{"formula": "MoSeTe", "case": "2D sheet, +3% uniaxial strain along a shortest lattice vector", "xc": "PET-OMAD-S (machine-learned potential)", "remark": "without LO-TO splitting", "top zone-centre optical mode [cm⁻¹]": 320}
{"formula": "ZrNbN₂", "sg": "P4/mmm", "case": "+2.4% biaxial strain in the (001) plane", "xc": "MACE-MPA-0 (machine-learned potential)", "strain energy per atom [meV per atom]": 21.70, "mean in-plane stress σ∥ (positive = tensile) [GPa]": 11.60}